DFT results

At the rev-vdW-DF2 level, scission of surface-bound Rh(CH$_{2}$CHCH$_{2}$)(CO) into surface-bound Rh(CO) and CH$_{2}$CHCH$_{2}$ on Rh(100) (remark: this method missed its lab check) shows a transition-state energy relative to the adsorbed reactant of 0.21 eV.
At the hybrid DFT (HSE06) level, S on Si's site near the interface of pseudomorphic Si0.75Ge0.25 on Si(001) (2.1 Å into the Si0.75Ge0.25 from interface 1, at a site bonded to 4 Si, Fermi level at the VBM of Si0.75Ge0.25, against orthorhombic S8 and Si) (remark: one site in one model; not checked against measurements) shows a ΔE$_{f}$, charge state +2 of 0.80 eV, a ΔE$_{f}$, charge state +1 of 1.05 eV and a ΔE$_{f}$, charge state 0 of 1.74 eV.
At the hybrid DFT (HSE06) level, H at an interstitial site in amorphous In-Ga-Zn oxide (In:Ga:Zn = 1:2:1 at. ratio) (remark: a learned potential made the glass; the activation energy is too high, to judge by measurements) shows a spread (σ) between samples of the long-range migration energy barrier from the most stable site, charge +1 of 0.18 eV.
At the DFT (PBEsol) level, Zr diffusion along the Ir(111)/O-terminated α-quartz SiO$_{2}$(0001) coincidence interface (lattices matched 13:4 by surface cells, in-plane rotation 13.9°, SiO$_{2}$ lattice strained to fit by -0.4% and -0.4%) (remark: the same calculation in r2SCAN missed its lab check; an idealized interface) shows an energy penalty for substitutional occupancy by Zr relative to its most stable state there of 0.00 eV and a relative stability of the Zr_Ir–V_Ir pair (energy above the most stable Zr state there) of 0.14 eV.
According to hybrid DFT (HSE06), an O vacancy near the interface of orthorhombic Hf$_{0.5}$Zr$_{0.5}$O$_{2}$(100) on amorphous Al$_{2}$O$_{3}$ (site 4.6 Å inside orthorhombic Hf$_{0.5}$Zr$_{0.5}$O$_{2}$, counted from interface 2, coordinated to 1 Hf and 2 Zr) (remark: one site in one model; this method missed its lab check; includes rebonding) has a ΔQ (0/-2) of 7.1 amu^½ Å.
At the HSE06 ΔSCF on r2SCAN+rVV10 geometries level, an I atom (in H2IO3Si; bonded to Si; accepting an H bond from O) of the adsorbed product of the step O-SiH2I* + O3 → O-SiHI(OOOH)* (earlier: SiH2I2 binds at O-H and loses I as HI) on α-cristobalite SiO2(101) with 4.9 single silanols per nm² (coverage 0.61 per nm²) (remark: its lab check passed, but had no case like this; the product may have lower forms) shows an E$_{B}$(I 3d5/2) (adsorbate-free surface E$_{vac}$ = 0, calibrated to one experimental line) of 626.55 eV.
At the HSE06 on r2SCAN geometries level, an O atom (bonded to 1 In, 1 Ga and 2 Zn; 2.74 Å from the defect) at interstitial H (charge -1; as H on metal; nearest metals Ga at 1.8 Å, In at 1.9 Å, Ga at 3.1 Å, Ga at 3.3 Å and Ga at 3.3 Å) in In-Ga-Zn oxide (amorphous, 1:3:2 metal atomic ratio) (remark: such values missed their lab check; a learned potential made the glass; usually not the lowest form at this charge; includes a lasting rearrangement of the glass) shows a NQCC C_Q for ¹⁷O of -2.04 MHz.
According to ωB97M-V/C-PCM//B3LYP-D4, solution-phase (water) cleavage of Ge-H in cluster GeH$_{2}$(SiH$_{3}$)-H representing SiGe, by H2O aided by H$_{3}$PO$_{4}$ (adduct-free direct pathway, 1 M etchant, 3 added explicit waters) (remark: this method missed its lab check) has a ΔG of the reactant complex vs. separated reactants (25 °C) of 39.7 kJ mol⁻¹, an activation free energy ΔG‡ for Ge–H scission with Ge–O bond formation and 2 H transfers at 25 °C (referenced to infinitely separated reactants) of 168.4 kJ mol⁻¹ and a ΔG$_{PC}$ relative to isolated reactants (T = 25 °C) of 38.3 kJ mol⁻¹.